First-principles data

formula, symmetry, case, method, remark, result
the gas-phase dissociation SO(OH)⁻ → SO⁻ + OH, -, -, ωB97M-V//ωB97X-D3(BJ), not checked against measurements, dissociation energy (T = 0 K) 2.81 eV
niobium disilicide, "P6₄22, #181", "(101̄2) surface, outer planes as cut: Si/Si2/Si/NbSi at depths of 0.0/0.5/0.9/1.3 Å", RPBE//rev-vdW-DF2, not checked against measurements, surface energy γ (at mid-range chemical potentials) 1.86 J/m²
a free-standing (112) film of 8 cation layers cut from tetragonal (P42/nmc) ZrO2, -, "indexed on a 3.6 × 3.6 × 5.2 Å cell, with 3 HCl taken up on each face per 37 Å² cell", LDA on r²SCAN+rVV10 geometries, not checked against measurements; it may have no barrier to the lower form; sensitive to the arrangement of H; only metastable, absolute vacuum-level difference between the two surfaces 0.00 eV
gas-phase reaction IrCp(CO)(NMe3) → IrCp(CO) + NMe3, -, -, r²SCAN-D4//PBE0-D3(BJ), not checked against measurements; a ground state's spin is unsure, BDE_298 148.8 kJ/mol
amorphous InGaZnO4 (cooled at 3 K/ps), -, "O atom (bonded to 3 In and 1 Zn; 3.02 Å from the defect) at interstitial H (charge -1; as H on metal; nearest metals In at 1.9 Å, In at 2.0 Å, Ga at 2.7 Å, Ga at 2.8 Å and Zn at 3.0 Å)", LAK on r²SCAN geometries, such values missed their lab check; a learned potential made the glass; usually not the lowest form at this charge, ¹⁷O quadrupole coupling constant (C_Q) -1.09 MHz
monoclinic hafnia, "P2₁/c, #14", "S–O complex (S_O–Oᵢ), defect charge -2, O site with CN = 3, host d(O–Hf) = 2.04–2.14 Å", r2SCAN, -, net Bader charge of one oxygen atom located 1.4 Å from the centre of the defect -1.29 e; net Bader charge of one hafnium atom located 1.9 Å from the centre of the defect 2.55 e; net Bader charge of one hafnium atom located 2.0 Å from the centre of the defect 2.60 e; net Bader charge of one oxygen atom located 2.5 Å from the centre of the defect -1.35 e; net Bader charge of one hafnium atom located 2.5 Å from the centre of the defect 2.54 e; net Bader charge of one oxygen atom located 2.7 Å from the centre of the defect -1.30 e
a-SiO₂ with OH coverage of 4.1 nm⁻², -, "O atom (in a molecule with no bond to the surface; bonded to C and Si) of intact adsorbed SiPh(OMe)3, at a coverage of 0.69/nm²", HSE06 ΔSCF on r²SCAN+rVV10 geometries, "its lab check passed, but had no case like this; one small patch, and a learned potential made the glass; the surface is metastable, as it has a lower form", O 1s core-electron binding energy (CEBE) from the adsorbate-free substrate's vacuum level on a scale anchored to one measured line 537.96 eV; O 1s core-level shift with respect to the substrate line -0.21 eV
"AlN (wurtzite), In content 8.33% of all cation sites, adjacent basal planes filled in turn by In", -, "variable-cell relaxation to zero stress, Al₄₄In₄N₄₈ supercell", PBEsol, the same calculation in r2SCAN+rVV10 missed its lab check, "in-plane optical dielectric constant (perpendicular to c) 4.76; electronic contribution-only relative permittivity ε_∞,33, 3 ∥ c 5.01"
rhodium metal, -, "Ru-vacancy complex (Ru_Rh–V_Rh), ground-state configuration along the migration path", RPBE, a rival form or path lies close; the same calculation in PBEsol missed its lab check, relaxation volume ΔV_rel -5.3 Å³
GaN (space group P6_3mc) doped with 6.1×10²⁰ cm⁻³ of Si replacing 1.39% of the Ga atoms, -, "periodic charge-neutral doping, pristine r2SCAN lattice constants, SOC not included", TASK on r²SCAN geometries, the same calculation in HSE06 missed its lab check, calculated E_g(charged) − E_g(neutral) for the undoped host with as many extra electrons in jellium -0.024 eV; blue shift of the absorption edge of the undoped host at the same electron concentration in jellium 1.050 eV; optical effective mass m*_opt of the dopant-free host with as many extra electrons and a uniform neutralizing background 0.362 m0; unscreened Drude plasma energy with the dopants replaced by jellium at the same free-electron density 1.53 eV
gaseous HfOI, -, name: iodooxohafnium, ωB97M-V//ωB97X-D3(BJ), -, energy change on structural relaxation of the cation after vertical ionization -0.07 eV; energy of the relaxed anion relative to the anion at the neutral geometry -0.14 eV
(0001)-oriented wurtzite AlN between shorted (110)-oriented molybdenum electrodes, -, "6 cation planes thick, bcc Mo strained to fit the film, abrupt single-domain model, at the interface that the polarization points away from", r²SCAN+rVV10, not checked against measurements, interface distance d from the film's terminal cations to the electrode's first atomic layer 2.62 Å; buckling Δz of the first electrode plane 0.03 Å; area-normalized Bader charge of the adjacent half-electrode 4.26 e/nm²; Bader atomic charge averaged over the film's outermost N atoms -2.16 e; signed distance from the film's outermost cation plane to its outermost nitrogen atom (outward positive) 0.73 Å